Within r2SCAN, Ca₂Fe₃O₈ (calcium iron oxide) in C2 is found to have an E_form of -2.04 eV per atom.